Simulation summary

| formula | space group | case | theory | softest optical mode frequency at q = 0 (negative if unstable) [cm^-1] |
|---|---|---|---|---|
| BaRuRhP2 | I-4m2 | - | PBEsol | 79.99 |
| L12 Co3Ti | Pm-3m | biaxially strained by +1.5% in the (001) plane, cell otherwise fixed | SOGGA | 181.3 |